Calculated properties

compound & symmetry & case & theory & calculated energy gap [eV] \\
\hline
IrNi5Cu2 & Immm & - & DFT (PBEsol) & 0.00 \\
ordered Cd0.2Zn0.8S0.4Se0.6 (11-20) surface & R3m, rhombohedral & 4.0 Å slab & HSE06 hybrid DFT & 3.40 \\